{"compound": "Sn2Ge2CSi7", "space_group": "Cm", "method": "PBE", "remark": "doubtful: the cell and its end members may not have kept one structure", "mixing enthalpy with respect to Cm Sn2Ge3Si7 and Cm Sn2C3Si7 [meV per atom]": 56.82}